Al2Ta2Hf, slab cut parallel to the (100) plane, film thickness ~11 Å, plane indexed on the ordered lattice by DFT-r2SCAN → work function 4.12 eV